DFT results

| compound | space group | system | method | remark | result |
|---|---|---|---|---|---|
| HfTlAlP2 | P-4m2, #115 | on the lattice of HfTlAlAs2 | GGA-PBEsol | doubtful: the k-mesh, or the interpolation on it, may be too coarse | electronic DOS in a window of about ±0.2 eV centered on the Fermi energy 0.698 states/eV per atom |
| NbMo2CrN4 | P2/m, #10 | +3% biaxial strain in the (100) plane | DFT-LDA | - | theoretical bandgap 0.00 eV |